r²SCAN+rVV10 shifted to the HSE06 gap predicts that Rb₂Na₂ZrTe₄ in C222 has a na(589 nm) of 2.38, a refractive index along the b axis at 589 nm of 2.49 and a refractive index along the c axis at 589 nm of 2.32.
DFT-r2SCAN gives La₂Rh₂Zn in P4/mbm a reflection dip wavelength λ_dip of 630 nm and a R_min at the reflectivity dip of 55 %.
DFT-r2SCAN gives Sr₂Pt₄InGe₃ in P-4m2 a closest Pt–Ge contact distance of 2.47 Å, a closest Pt–In contact distance of 2.66 Å and a closest Sr–Pt contact distance of 3.35 Å.
DFT-r2SCAN gives KSbF₅ in Cm a conduction-band effective mass of 1.90 mₑ.
DFT-r2SCAN gives MgZn2-type TmOs₂ an elastic constant C11 of 303 GPa, an elastic constant C12 of 202 GPa, an elastic constant C13 of 206 GPa, an elastic constant C33 of 283 GPa and an elastic constant C44 of 59.9 GPa.
DFT-HSE06 predicts that Rh₂S₂IBr in Cm has a calculated minimum direct band gap of 1.61 eV, a calculated energy gap including spin-orbit interaction of 1.38 eV and a calculated lowest direct bandgap including spin-orbit interaction of 1.40 eV.
DFT-r2SCAN gives YPd₉In₂ in P4/mmm a principal EFG component Vzz at the Y site of -0.15 ×10²¹ V/m², an asymmetry parameter η of the Y EFG tensor of 0.00, a principal EFG component Vzz at the In site of -0.52 ×10²¹ V/m², an asymmetry parameter η of the In EFG tensor of 0.00, an In quadrupolar coupling constant CQ (absolute value) of 9.77 MHz and a highest In NQR frequency of 1.63 MHz.
r²SCAN+rVV10 predicts that YInTe₂ in C2/m has an E_f of -1.1 eV per atom.
DFT-r2SCAN predicts that La₃CuZn₃ in Imm2 has a perceptual lightness L* of 85, an a* of -1, a b* of 7 and a CIE 1976 a,b chroma of 7.
DFT-r2SCAN predicts that CaRuGe₂ in P2₁/m has a volume of 20 Å³/atom.
DFT-r2SCAN predicts that Pr2Co14Al3 in R-3m has a number of 5d electrons per praseodymium atom in filled states of 2.6, an EF-referenced center of mass of the occupied Pr 5d partial DOS of -2.60 eV, a number of 3d electrons per cobalt atom in filled states of 7.8, an EF-referenced center of mass of the occupied Co 3d partial DOS of -2.66 eV, a number of 3p electrons per aluminum atom in filled states of 2.6 and an EF-referenced center of mass of the occupied Al 3p partial DOS of -3.74 eV.
DFT-r2SCAN predicts that Mg4CoIn in Immm has an In quadrupolar coupling constant CQ (absolute value) of 124 MHz and a highest In NQR frequency of 20.0 MHz.
DFT-HSE06 predicts that Ba₂ScO₃F in I4mm has a calculated E_gap of 5.0 eV.
r²SCAN+U gives Ni2FePaO6 in R3 an effective DOS Nv (T = 300 K) of 1e+20 cm⁻³, a separation of the two highest valence bands in the VBM spin channel of 0.36 eV and a depth of the opposite-spin valence-band top below the VBM of 0.18 eV.
DFT-r2SCAN predicts that CrMn₂SbN in P4/mmm has a number of 3d electrons per chromium atom in filled states of 4.9, an EF-referenced center of mass of the occupied Cr 3d partial DOS of -2.52 eV, a number of 3d electrons per manganese atom in filled states of 5.5, an EF-referenced center of mass of the occupied Mn 3d partial DOS of -3.48 eV, a number of 5s electrons per antimony atom in filled states of 1.7 and an EF-referenced center of mass of the occupied Sb 5s partial DOS of -10.41 eV.
r²SCAN+U gives AcCuIrO₅ in P-1 a principal EFG component Vzz at the Cu site of -6.81 ×10²¹ V/m², an asymmetry parameter η of the Cu EFG tensor of 0.57, a Cu quadrupolar coupling constant CQ (absolute value) of 36.2 MHz, a highest Cu NQR frequency of 19.1 MHz, a principal EFG component Vzz at the Ac site of -21.8 ×10²¹ V/m² and an asymmetry parameter η of the Ac EFG tensor of 0.97.